First-principles data

According to r2SCAN+U, triclinic Ba2 Ca1 Co8 O14 Y1 (P1) has a conduction-band effective mass along the [1−10] axis of 24 m_0. At the r2SCAN+rVV10 level, monoclinic Cl4 Cs1 In1 Zn1 (P21/m) shows a B/G ratio of 2.84, a longitudinal sound velocity v_L of 2.62 km s⁻¹, a v_t of 1.28 km s⁻¹, a mean acoustic wave velocity of 1.44 km s⁻¹, a θ_D of 139 K and a κ_L,min of 0.30 W/mK. According to r2SCAN+U, monoclinic Ba1 F8 Np2 (C2/m) has a shortest Np–F distance of 2.37 angstrom and a shortest Ba–F distance of 2.69 angstrom. According to r2SCAN meta-GGA, cubic Ag1 Al1 La1 Zn1 (F-43m) has an atomic volume of 21.2 A^3/atom. At the r2SCAN meta-GGA level, orthorhombic Al5 Rh6 Zn1 (Cmmm) shows a formation energy of -1.09 eV/atom. According to r2SCAN shifted to the HSE06 gap + SOC, CsPbBiI6 (P312) has a long-wavelength refractive index of 2.28, a high-frequency dielectric constant of 5.19, a refractive index n (λ = 589 nm) of 2.63, a birefringence in the long-wavelength limit of 0.029, a refractive-index anisotropy at 589 nm of 0.118 and a threshold energy for direct absorption of 1 per micrometer of 2.32 eV. At the HSE06 hybrid DFT level, orthorhombic Ac1 Na1 O3 Pd1 (Immm) shows a calculated E_gap of 1.75 eV. At the r2SCAN+U level, Li3NiAl2O6 (P-1) shows an effective electron mass at 4° to the [1−10] direction of 2.8 m_0, an effective electron mass at 30° to the [110] direction of 18 m_0 and an effective mass of electrons at an angle of 15° to the normal of the ab plane of 40 m_0. According to r2SCAN meta-GGA, cubic Co6 Sc12 Si1 (Im-3) has a total magnetic moment per atom of 0.03 μB/atom. According to r2SCAN meta-GGA, monoclinic Au2 S1 Se3 Y6 (C2/m) has an ε′(633 nm) of -1.4 and an imaginary dielectric function ε_2(633 nm) of 9.4. At the r2SCAN+rVV10 level, Sn2SeS (Pmc21) shows an energy above the convex hull of 5 meV/atom, an atomization energy per atom of 3.67 eV/atom, a ρ_calc of 5.57 g/cm^3 and a formation energy E_f calculated with spin–orbit coupling (SOC) of -0.485 eV/atom. According to r2SCAN+rVV10, triclinic C12H17ClO3 (P-1) has an energy above the convex hull of 150 meV/atom, an atomization energy per atom of 4.60 eV/atom and a ρ_calc of 1.46 g/cm^3. According to r2SCAN shifted to the HSE06 gap, orthorhombic Cu1 Hf1 In1 S2 Se1 (Cmcm) has a calculated absorption onset relative to the band gap of 0.29 eV, a threshold energy for direct absorption of 10 per micrometer of 2.62 eV, a 589 nm absorption coefficient due to k-conserving transitions of 5.9 per μm and a theoretical maximum power conversion efficiency of a 0.5 μm thick solar cell from direct absorption of 23.8 %. At the r2SCAN+rVV10 level, Na3Ba2PaSe6 (C2/m) shows a per-atom electron population of the occupied Ba(5p) states of 6.0, a band center ε_5p − E_VBM of occupied Ba states of -11.96 eV, a per-atom electron population of the occupied Pa(6d) states of 2.8, a per-atom electron population of the occupied Pa(5f) states of 1.7, a band center ε_5f − E_VBM of occupied Pa states of -0.76 eV and a per-atom electron population of the occupied Se(4p) states of 5.0. At the r2SCAN meta-GGA level, monoclinic N5 O1 Sc6 (C2/m) shows an average Bader charge of Sc of 1.85 e, an average Bader charge of O of -1.50 e and an average Bader charge of N of -1.92 e. According to r2SCAN+U, tetragonal Mn1 Mo1 O6 Ti1 (P42nm) has a calculated E_gap of 0.69 eV.